rVV10 run on C6H3I3 [P212121], under 4.5 GPa pressure (remark: without LO-TO splitting) finished: highest-frequency Γ mode without LO–TO splitting = 3121 cm-1
BLYP+D3(BJ) run on SnMg2Se4 [I-42m] (remark: without LO-TO splitting) finished: highest-frequency Γ mode without LO–TO splitting = 319 cm-1